[DD-r²SCAN] low quartz (silica), C-vacancy pair (C_O–V_O), spin-polarized, total moment 1 μB at charge state +3 and 0 μB at charge state +2, not the lowest-energy structure but a metastable one at charge state +2 (remark: one charge is never the lowest (negative U); a lower electronic state was found; the pair isn't bound at some charges; an unsure charge correction): configuration coordinate displacement ΔQ for the +3/+2 transition = 11.51 amu^½ Å, largest shift in atomic position between the relaxed +3 and +2 charge states = 1.05 Å
[HSE06] alpha-aluminum oxide, substitutional Pb on the Al site, μ_tot(q = +1) = 0 μB, μ_tot(q = 0) = 1 μB: configuration coordinate displacement ΔQ for the +1/0 transition = 2.87 amu^½ Å, largest shift in atomic position between the relaxed +1 and 0 charge states = 0.17 Å
[r²SCAN] rutile SnO2 (P42/mnm), P on O's site, net spin 0 μB at charge +7 and 1 μB at charge +6, in a metastable form at charge +6 (remark: it has rearranged away from the named sites; one charge is never the lowest (negative U); an unsure charge correction): configuration coordinate displacement ΔQ for the +7/+6 transition = 3.07 amu^½ Å, largest shift in atomic position between the relaxed +7 and +6 charge states = 0.14 Å
[HISS] bixbyite indium(III) oxide (Ia3̄, No. 206), substitutional Se on the O site, μ_tot(q = +2) = 0 μB, μ_tot(q = +1) = 1 μB (remark: one charge is never the lowest (negative U)): configuration coordinate displacement ΔQ for the +2/+1 transition = 4.82 amu^½ Å, largest shift in atomic position between the relaxed +2 and +1 charge states = 0.36 Å
[HISS] wurtzite GaN (P63mc), Li on Ga's site next to interstitial F, net spin 1 μB at charge 0 and 0 μB at charge -1 (remark: the same atoms are lower as another defect): configuration coordinate displacement ΔQ for the 0/-1 transition = 2.22 amu^½ Å, largest shift in atomic position between the relaxed 0 and -1 charge states = 0.25 Å
[HSE06] interstitial H near the interface of amorphous La2O3 on amorphous HfO2, 5.2 Å into the amorphous HfO2 from interface 1, bonded to 1 O at charge +1, bonded to 3 Hf at charge -1 (remark: one site in one model; this method missed its lab check; includes rebonding): configuration coordinate displacement ΔQ for the +1/-1 transition = 20.1 amu^½ Å
[HSE06] beta-gallium(III) oxide, Ca-vacancy pair (Ca_Ga–V_O), with the O site 3-coordinated by Ga (⟨d⟩ = 1.91 Å) and the Ga site 6-coordinated by O (⟨d⟩ = 2.00 Å), net spin moment 1 μ_B at q = 0, 0 μ_B at q = -1, q = -1 metastable (remark: one charge is never the lowest (negative U)): configuration coordinate displacement ΔQ for the 0/-1 transition = 4.36 amu^½ Å, largest shift in atomic position between the relaxed 0 and -1 charge states = 0.34 Å
[r²SCAN] beta-silicon nitride (P6₃/m, No. 176), vacancy-H pair (V_N–Hᵢ), N site with Si coordination number 3 and average bond distance 1.74 Å, supercell moment 1 μB for charge -1, 0 μB for charge -2, metastable atomic arrangement for charge -2 (remark: one charge is never the lowest (negative U)): configuration coordinate displacement ΔQ for the -1/-2 transition = 1.68 amu^½ Å, largest shift in atomic position between the relaxed -1 and -2 charge states = 0.17 Å
[HSE06] interstitial O near the a-Al₂O₃/a-SiO₂ interface, a-Al₂O₃ side, 2.7 Å from interface 1, nearest neighbors 1 Al and 1 Si (q = 0), 3 Al (q = -2) (remark: one site in one model; includes a wider rearrangement of the stack; the defect moves or rebonds away from this site; not converged with the cell's size; this method missed its lab check; includes rebonding): configuration coordinate displacement ΔQ for the 0/-2 transition = 24.3 amu^½ Å
[HSE06+D3(BJ)] an O vacancy near the interface of amorphous Al2O3 on SnO(001), 2.6 Å into the amorphous Al2O3 from interface 2, at a site bonded to 3 Al (remark: one site in one model; one charge is only metastable; this method missed its lab check; includes rebonding): configuration coordinate displacement ΔQ for the +1/0 transition = 6.3 amu^½ Å
[HSE06] HfZrO₄ (HZO) (Pc, No. 7), oxygen–zirconium divacancy (V_O–V_Zr), O site, 1 Hf + 2 Zr neighbours at a mean 2.11 Å, net moment 1 μB at charge +1 and 0 μB at charge 0, metastable form at charge +1: configuration coordinate displacement ΔQ for the +1/0 transition = 3.13 amu^½ Å, largest shift in atomic position between the relaxed +1 and 0 charge states = 0.18 Å
[HSE06] O_i near the m-HfO₂(001)/a-SiO₂ interface, 6.3 Å into the monoclinic HfO2 from interface 1, bonded to 3 Hf + 1 O at charge +2, bonded to 3 Hf at charge -2 (remark: one site in one model; a metastable level; this method missed its lab check; includes rebonding): configuration coordinate displacement ΔQ for the +1/0 transition = 6.0 amu^½ Å
[r²SCAN] rutile germania, substitutional Ta on the Ge site, μ_tot(q = +1) = 0 μB, μ_tot(q = 0) = 1 μB (remark: one charge would lose its carrier to a band): configuration coordinate displacement ΔQ for the +1/0 transition = 0.98 amu^½ Å, largest shift in atomic position between the relaxed +1 and 0 charge states = 0.06 Å
[DD-r²SCAN] zinc-blende GaP (F-43m), Ga on P's site, net spin 2 μB at charge 0 and 1 μB at charge -1 (remark: the spin is unsure): configuration coordinate displacement ΔQ for the 0/-1 transition = 2.17 amu^½ Å, largest shift in atomic position between the relaxed 0 and -1 charge states = 0.12 Å
[HSE06] diamond (carbon), nitrogen–vacancy centre (N_C–V_C), μ_tot(q = -1) = 2 μB, μ_tot(q = -2) = 1 μB: configuration coordinate displacement ΔQ for the -1/-2 transition = 0.39 amu^½ Å, largest shift in atomic position between the relaxed -1 and -2 charge states = 0.04 Å
[HSE06] V_As near the Al₂O₃/GaAs(001) interface (Ga-terminated GaAs), 4.7 Å into the GaAs from interface 1, the upper cation-terminated (001) face of GaAs against Al₂O₃, site bonded to 4 Ga (remark: one site in one model; one charge is only metastable; a nearby site is lower; a lower state of another sort isn't counted; this method missed its lab check): configuration coordinate displacement ΔQ for the +3/+1 transition = 14.6 amu^½ Å
[HISS] MgO (Fm-3m), Ga on Mg's site, net spin 0 μB at charge +1 and 1 μB at charge 0 (remark: one charge is never the lowest (negative U)): configuration coordinate displacement ΔQ for the +1/0 transition = 1.69 amu^½ Å, largest shift in atomic position between the relaxed +1 and 0 charge states = 0.17 Å
[HISS] 2H-aluminum nitride, substitutional Se on the N site, μ_tot(q = +1) = 0 μB, μ_tot(q = 0) = 1 μB: configuration coordinate displacement ΔQ for the +1/0 transition = 2.02 amu^½ Å, largest shift in atomic position between the relaxed +1 and 0 charge states = 0.20 Å
[DD-r²SCAN] diamond cubic silicon (Fd3̄m, No. 227), In-Fe pair (In_Si–Feᵢ), μ_tot(q = +1) = 4 μB, μ_tot(q = 0) = 3 μB: configuration coordinate displacement ΔQ for the +1/0 transition = 1.20 amu^½ Å, largest shift in atomic position between the relaxed +1 and 0 charge states = 0.08 Å
[DD-r²SCAN] 3C-silicon carbide (F4̄3m, No. 216), substitutional Fe on the Si site, μ_tot(q = +1) = 3 μB, μ_tot(q = 0) = 4 μB: configuration coordinate displacement ΔQ for the +1/0 transition = 0.72 amu^½ Å, largest shift in atomic position between the relaxed +1 and 0 charge states = 0.05 Å
[r²SCAN] cubic calcium fluoride, substitutional Y on the Ca site, spin-polarized, total moment 1 μB at charge state 0 and 0 μB at charge state -1, not the lowest-energy structure but a metastable one at charge state 0 (remark: one charge is never the lowest (negative U)): configuration coordinate displacement ΔQ for the 0/-1 transition = 2.57 amu^½ Å, largest shift in atomic position between the relaxed 0 and -1 charge states = 0.34 Å
[HSE06] monoclinic zirconium dioxide (P2₁/c, No. 14), substitutional Ba on the Zr site, μ_tot(q = +2) = 2 μB, μ_tot(q = +1) = 1 μB (remark: the same atoms are lower as another defect): configuration coordinate displacement ΔQ for the +2/+1 transition = 2.80 amu^½ Å, largest shift in atomic position between the relaxed +2 and +1 charge states = 0.21 Å
[HSE06+D3(BJ)] O vacancy near the interface of amorphous Al₂O₃ on one-layer WSe₂, 2.1 Å deep in the a-Al₂O₃ layer measured from interface 2, bonded to 3 Al (remark: one site in one model; not converged with the cell's size; a lower structure may be missing; this method missed its lab check; includes rebonding): configuration coordinate displacement ΔQ for the +2/0 transition = 11.8 amu^½ Å
[HSE06] Ga vacancy point defect near the junction of GaN(0001) and Al₀.₂₅Ga₀.₇₅N lattice-coherent with it in the plane, 1.0 Å into GaN from interface 1, Ga-face GaN (0001) / Al₀.₂₅Ga₀.₇₅N, 4-fold N coordination (remark: one site in one model; the defect moves or rebonds away from this site; this method missed its lab check; includes rebonding): configuration coordinate displacement ΔQ for the +3/0 transition = 11.7 amu^½ Å
[r²SCAN] monoclinic hafnia, W-vacancy pair (W_Hf–V_O), at the O site with 4 Hf neighbors (average distance 2.20 Å), spin moment 1 μB in the +1 charge state and 2 μB in the 0 charge state: configuration coordinate displacement ΔQ for the +1/0 transition = 1.93 amu^½ Å, largest shift in atomic position between the relaxed +1 and 0 charge states = 0.09 Å
[HISS] hexagonal lanthana, substitutional C on the O site, spin-polarized, total moment 1 μB at charge state +1 and 2 μB at charge state 0, not the lowest-energy structure but a metastable one at charge state 0 (remark: one charge is never the lowest (negative U)): configuration coordinate displacement ΔQ for the +1/0 transition = 4.40 amu^½ Å, largest shift in atomic position between the relaxed +1 and 0 charge states = 0.34 Å
[HISS] antiferrodistortive STO, substitutional Ag on the Ti site, μ_tot(q = 0) = 1 μB, μ_tot(q = -1) = 2 μB (remark: one charge is never the lowest (negative U); depends on the cell's size; may include a distortion of the host itself): configuration coordinate displacement ΔQ for the 0/-1 transition = 1.95 amu^½ Å, largest shift in atomic position between the relaxed 0 and -1 charge states = 0.14 Å
[HISS] zinc-blende GaAs (F-43m), B on Ga's site next to a vacancy of As, net spin 1 μB at charge 0 and 0 μB at charge -1, in a metastable form at charge 0 (remark: the same atoms are lower as another defect; the pair isn't bound at some charges): configuration coordinate displacement ΔQ for the 0/-1 transition = 9.29 amu^½ Å, largest shift in atomic position between the relaxed 0 and -1 charge states = 0.86 Å
[HISS] zincite (zinc oxide), Ga-vacancy pair (Ga_Zn–V_O), spin-polarized, total moment 0 μB at charge state +3 and 1 μB at charge state +2, not the lowest-energy structure but a metastable one at charge state +3 (remark: one charge is never the lowest (negative U); the pair isn't bound at some charges): configuration coordinate displacement ΔQ for the +3/+2 transition = 5.63 amu^½ Å, largest shift in atomic position between the relaxed +3 and +2 charge states = 0.53 Å
[HSE06] interstitial H near the interface of amorphous La2O3 on amorphous SiO2, 1.6 Å into the amorphous La2O3 from interface 2, bonded to 1 La + 1 O at charge +1, bonded to 4 La at charge -1 (remark: one site in one model; includes a wider rearrangement of the stack; not converged with the cell's size; its depth differs with its charge; this method missed its lab check; includes rebonding): configuration coordinate displacement ΔQ for the +1/-1 transition = 23.2 amu^½ Å
[HSE06] interstitial O near the a-HfO₂/a-InGaZnO₄ interface, 0.0 Å into amorphous HfO₂ from interface 1, bonded to 2 O at charge +2 and to 1 Ga + 1 Hf + 1 Zn at charge -2 (remark: one site in one model; includes a wider rearrangement of the stack; the defect moves or rebonds away from this site; not converged with the cell's size; its depth differs with its charge; this method missed its lab check; includes rebonding): configuration coordinate displacement ΔQ for the 0/-2 transition = 50.7 amu^½ Å
[HSE06] sinoite (disilicon dinitride oxide), substitutional Mn on the Si site, μ_tot(q = 0) = 3 μB, μ_tot(q = -1) = 4 μB: configuration coordinate displacement ΔQ for the 0/-1 transition = 1.52 amu^½ Å, largest shift in atomic position between the relaxed 0 and -1 charge states = 0.15 Å